Al₂In₂ScN₅ (R3m, #160), R3m ordering, 30% unlike pairs | HSE06 | computed Eg 1.94 eV